DFT results

Calculations on ZnSe (F-43m) with 6.25% of the Se atoms replaced by I (1.4×10²¹ cm⁻³) (periodically repeated neutral dopants, lattice constants fixed at the undoped r2SCAN values, no SOC) with r2SCAN (remark: not checked against measurements) yield an rms electron–impurity matrix element times supercell volume at momentum transfer 1.11 Å⁻¹, 1.25 eV from the band edge of 29 eV Å³.